{"formula": "VTlF8", "sg": "Amm2", "xc": "DFT-r2SCAN", "photon energy at which the absorption coefficient reaches 10 μm⁻¹ [eV]": 3.452, "optical reflectivity at a wavelength of 589 nm [%]": 10.43, "n(589 nm)": 1.954, "imaginary refractive index (589 nm)": 0.000, "n(193 nm)": 1.467, "imaginary refractive index (193 nm)": 0.794}
{"formula": "silica (SiO2)", "sg": "P6322", "case": "uniaxial strain ∥ [11-20]: -1.6%", "expt.": "unstrained SiO2 (quartz, P3121): refractive index 1.553 (at 589.3 nm, 293 K)", "xc": "DFT-HSE06", "photon energy at which the absorption coefficient reaches 10 μm⁻¹ [eV]": 9.686, "optical reflectivity at a wavelength of 589 nm [%]": 2.868, "n(589 nm)": 1.408, "imaginary refractive index (589 nm)": 0.000, "n(193 nm)": 1.482, "imaginary refractive index (193 nm)": 0.000}
{"formula": "ZnBa3Se4", "sg": "R-3c", "case": "uniaxial strain ∥ [0001]: -0.8%", "xc": "DFT-HSE06", "photon energy at which the absorption coefficient reaches 10 μm⁻¹ [eV]": 3.524, "optical reflectivity at a wavelength of 589 nm [%]": 16.50, "n(589 nm)": 2.368, "imaginary refractive index (589 nm)": 0.000, "n(193 nm)": 2.425, "imaginary refractive index (193 nm)": 1.838}
{"formula": "MgBa2SeO6", "sg": "Fm-3m", "xc": "DFT-r2SCAN", "photon energy at which the absorption coefficient reaches 10 μm⁻¹ [eV]": 6.288, "optical reflectivity at a wavelength of 589 nm [%]": 13.51, "n(589 nm)": 2.153, "imaginary refractive index (589 nm)": 0.127, "n(193 nm)": 2.551, "imaginary refractive index (193 nm)": 0.283}
{"formula": "magnesium orthosilicate (Mg2SiO4)", "sg": "P-3m1", "case": "uniaxial strain ∥ [1-100]: -0.75%", "expt.": "unstrained Mg2SiO4 (forsterite): refractive index 1.67 (at 589 nm, single value for birefringent crystal)", "xc": "DFT-PBEsol", "photon energy at which the absorption coefficient reaches 10 μm⁻¹ [eV]": 5.925, "optical reflectivity at a wavelength of 589 nm [%]": 7.282, "n(589 nm)": 1.739, "imaginary refractive index (589 nm)": 0.000, "n(193 nm)": 2.002, "imaginary refractive index (193 nm)": 0.194}
{"formula": "beryllium oxide (BeO)", "sg": "P42/mnm", "case": "(100) plane strained biaxially by +1%", "expt.": "unstrained BeO (P63mc): refractive index 1.724 (at 589 nm)", "xc": "DFT-PBEsol", "photon energy at which the absorption coefficient reaches 10 μm⁻¹ [eV]": 7.675, "optical reflectivity at a wavelength of 589 nm [%]": 7.535, "n(589 nm)": 1.757, "imaginary refractive index (589 nm)": 0.000, "n(193 nm)": 1.962, "imaginary refractive index (193 nm)": 0.000}
{"formula": "LiBSe2", "sg": "I-42d", "xc": "DFT-HSE06", "photon energy at which the absorption coefficient reaches 10 μm⁻¹ [eV]": 4.746, "optical reflectivity at a wavelength of 589 nm [%]": 17.72, "n(589 nm)": 2.454, "imaginary refractive index (589 nm)": 0.000, "n(193 nm)": 3.150, "imaginary refractive index (193 nm)": 1.747}
{"formula": "Pb3MgS3Se", "sg": "R3m", "case": "(0001) plane strained biaxially by +4.5%", "xc": "DFT-HSE06", "photon energy at which the absorption coefficient reaches 10 μm⁻¹ [eV]": 2.363, "optical reflectivity at a wavelength of 589 nm [%]": 36.84, "n(589 nm)": 4.081, "imaginary refractive index (589 nm)": 0.162, "n(193 nm)": 1.051, "imaginary refractive index (193 nm)": 1.676}
{"formula": "Pb4CaS5", "sg": "I4/m", "xc": "SCAN", "photon energy at which the absorption coefficient reaches 10 μm⁻¹ [eV]": 2.054, "optical reflectivity at a wavelength of 589 nm [%]": 38.79, "n(589 nm)": 4.235, "imaginary refractive index (589 nm)": 0.521, "n(193 nm)": 1.294, "imaginary refractive index (193 nm)": 1.731}
{"formula": "CaBa2B6O12", "sg": "R-3", "xc": "r2SCANh", "photon energy at which the absorption coefficient reaches 10 μm⁻¹ [eV]": 7.961, "optical reflectivity at a wavelength of 589 nm [%]": 6.115, "n(589 nm)": 1.657, "imaginary refractive index (589 nm)": 0.000, "n(193 nm)": 1.865, "imaginary refractive index (193 nm)": 0.000}
{"formula": "Mg2Sr2SiGe", "sg": "Pmc21", "xc": "AK13", "photon energy at which the absorption coefficient reaches 10 μm⁻¹ [eV]": 1.802, "optical reflectivity at a wavelength of 589 nm [%]": 46.80, "imaginary refractive index (589 nm)": 1.544, "n(193 nm)": 0.821, "imaginary refractive index (193 nm)": 1.791}
{"formula": "MgSb4O8", "sg": "P-1", "xc": "DFT-r2SCAN", "photon energy at which the absorption coefficient reaches 10 μm⁻¹ [eV]": 2.616, "optical reflectivity at a wavelength of 589 nm [%]": 21.04, "n(589 nm)": 2.695, "imaginary refractive index (589 nm)": 0.004, "n(193 nm)": 1.817, "imaginary refractive index (193 nm)": 1.413}
{"formula": "Rb2SnH5F", "sg": "I4mm", "xc": "DFT-r2SCAN", "photon energy at which the absorption coefficient reaches 10 μm⁻¹ [eV]": 4.984, "optical reflectivity at a wavelength of 589 nm [%]": 7.303, "n(589 nm)": 1.741, "imaginary refractive index (589 nm)": 0.000, "n(193 nm)": 2.248, "imaginary refractive index (193 nm)": 0.800}
{"formula": "fergusonite lutetium niobate", "sg": "C2/c", "xc": "DFT-r2SCAN", "photon energy at which the absorption coefficient reaches 10 μm⁻¹ [eV]": 4.556, "optical reflectivity at a wavelength of 589 nm [%]": 15.31, "n(589 nm)": 2.285, "imaginary refractive index (589 nm)": 0.000, "n(193 nm)": 2.426, "imaginary refractive index (193 nm)": 0.891}
{"formula": "Ag2MgSiS2TeSe", "sg": "Cc", "xc": "DFT-PBEsol", "photon energy at which the absorption coefficient reaches 10 μm⁻¹ [eV]": 1.505, "optical reflectivity at a wavelength of 589 nm [%]": 31.28, "n(589 nm)": 3.260, "imaginary refractive index (589 nm)": 0.911, "n(193 nm)": 1.790, "imaginary refractive index (193 nm)": 1.809}
{"formula": "Al4GaInSb4P2", "sg": "Cm", "xc": "DFT-PBEsol", "photon energy at which the absorption coefficient reaches 10 μm⁻¹ [eV]": 1.948, "optical reflectivity at a wavelength of 589 nm [%]": 40.97, "n(589 nm)": 4.410, "imaginary refractive index (589 nm)": 0.782, "n(193 nm)": 0.863, "imaginary refractive index (193 nm)": 2.279}
{"formula": "silver gallium sulfide (AgGaS2)", "sg": "R3m", "expt.": "AgGaS2 (chalcopyrite, I-42d): refractive index 2.4 (mid-infrared)", "xc": "DFT-HSE06", "photon energy at which the absorption coefficient reaches 10 μm⁻¹ [eV]": 3.276, "optical reflectivity at a wavelength of 589 nm [%]": 23.88, "n(589 nm)": 2.911, "imaginary refractive index (589 nm)": 0.048, "n(193 nm)": 2.183, "imaginary refractive index (193 nm)": 1.728}
{"formula": "AuCuK2I6", "sg": "I4/mmm", "xc": "AM05", "photon energy at which the absorption coefficient reaches 10 μm⁻¹ [eV]": 0.835, "n(589 nm)": 1.530, "imaginary refractive index (589 nm)": 0.782, "n(193 nm)": 2.200, "imaginary refractive index (193 nm)": 1.457}
{"formula": "Cu2InAlSSe3", "sg": "P1", "xc": "PBE0", "photon energy at which the absorption coefficient reaches 10 μm⁻¹ [eV]": 3.290, "optical reflectivity at a wavelength of 589 nm [%]": 21.58, "n(589 nm)": 2.735, "imaginary refractive index (589 nm)": 0.000, "n(193 nm)": 2.784, "imaginary refractive index (193 nm)": 1.452}
{"formula": "FrKScAgCl6", "sg": "F-43m", "xc": "DFT-r2SCAN", "photon energy at which the absorption coefficient reaches 10 μm⁻¹ [eV]": 4.402, "optical reflectivity at a wavelength of 589 nm [%]": 9.629, "n(589 nm)": 1.900, "imaginary refractive index (589 nm)": 0.000, "n(193 nm)": 1.701, "imaginary refractive index (193 nm)": 0.265}
{"formula": "palmierite-type barium orthovanadate", "case": "uniaxial strain ∥ [1-100]: +1%", "xc": "DFT-HSE06", "photon energy at which the absorption coefficient reaches 10 μm⁻¹ [eV]": 5.514, "optical reflectivity at a wavelength of 589 nm [%]": 10.95, "n(589 nm)": 1.989, "imaginary refractive index (589 nm)": 0.000, "n(193 nm)": 2.102, "imaginary refractive index (193 nm)": 0.497}
{"formula": "SrCa3Po4", "sg": "Pm-3m", "case": "+1% biaxial strain in the (110) plane", "xc": "DFT-r2SCAN", "photon energy at which the absorption coefficient reaches 10 μm⁻¹ [eV]": 2.833, "optical reflectivity at a wavelength of 589 nm [%]": 24.37, "n(589 nm)": 2.950, "imaginary refractive index (589 nm)": 0.003, "n(193 nm)": 1.295, "imaginary refractive index (193 nm)": 2.382}
{"formula": "BiAlO3", "sg": "C2/m", "case": "(001) plane strained biaxially by +1%", "xc": "DFT-PBEsol", "photon energy at which the absorption coefficient reaches 10 μm⁻¹ [eV]": 3.171, "optical reflectivity at a wavelength of 589 nm [%]": 19.79, "n(589 nm)": 2.603, "imaginary refractive index (589 nm)": 0.000, "n(193 nm)": 1.994, "imaginary refractive index (193 nm)": 1.524}
{"formula": "ScGaN2", "sg": "P-3m1", "case": "on the lattice of InGaN2", "xc": "DFT-HSE06", "photon energy at which the absorption coefficient reaches 10 μm⁻¹ [eV]": 2.952, "optical reflectivity at a wavelength of 589 nm [%]": 26.82, "n(589 nm)": 3.148, "imaginary refractive index (589 nm)": 0.048, "n(193 nm)": 2.875, "imaginary refractive index (193 nm)": 1.770}